hexagonal TaBeGa (P63/mmc, No. 194); r²SCAN; net magnetic moment μ: 0.00 Bohr magnetons per atom
HfNb6Mo2 (C2/m), (20-1) surface; r²SCAN; surface energy: 2.42 J/m^2
orthorhombic Th4NSe3 (Cmmm, No. 65); r²SCAN; bulk modulus B0: 105 GPa
sulvanite Cu3NbTe4, reaction: uptake_Te; the RPA on a reaction (on r²SCAN's orbitals, with some energies from r²SCAN+rVV10) (remark: with the correction of another form of a product); energy given off on taking up solid Te by the RPA: 0.00 eV per Te atom